DFT results

α-cristobalite SiO₂(101) slab with a surface concentration of 4.9 F atoms per nm², ligand transfer F* + Zn(CH3)2 → CH3* + ZnF(CH3), which hands CH3 to a top Si atom (originally bonded to 3 O and 1 F), surface unit cell of 1.63 nm² | r2SCAN+rVV10 | Bader charge of the reacting Si atom at the transition state 3.31 e | Bader charge of the reacting F atom at the transition state -0.87 e | Bader charge of the reacting Zn atom at the transition state 1.01 e | Bader charge of the reacting C atom at the transition state -0.67 e
H-terminated Si(001)-(2×1) under −3.0% biaxial strain, reaction H* + H* → H2(g) (recombinative desorption; both atoms leave one Si atom) with both atoms from the first of two neighbouring top atoms that aren't dimerised (SiH-H and SiH-H), surface cell area 2.22 nm² | rev-vdW-DF2//r2SCAN+rVV10 (remark: r2SCAN+rVV10 missed its lab check on barriers) | activation barrier 1.80 eV | reverse barrier (from the adsorbed products) 0.45 eV | overall barrier (largest rise from any state to a later one, desorption included) 1.84 eV
gaseous SiHFI2, name: fluorodiiodosilane | binary-encounter-Bethe (BEB) theory on Hartree-Fock orbitals with an ωB97M-V threshold (remark: not checked against measurements) | peak total electron-impact ionization cross section 13.5 Å² | electron energy at the peak of the ionization cross section 61 eV
a free-standing (001) film of 6 cation layers cut from polar orthorhombic (Pca21) HfO2, polar axis c, 1×2 cell, with 1 × (OH⁻ added on the positive face and H⁺ added on the negative face) per 52 Å² cell | PBEsol on r2SCAN+rVV10 geometries (remark: not checked against measurements; includes the effect of the field from its faces' net charge; rough, as the bare film leaves this phase) | energy change from the bare film (per pair of charges put on the faces, taking up H2O, negative if favorable) 0.261 eV